Simulation summary

wurtzite GeC in P6$_3$mc / LDA (remark: doubtful: it includes the strain energy of another functional's geometry) / alloy formation energy referenced to the P63/mmc phases of germanium and carbon: 361.6 meV/atom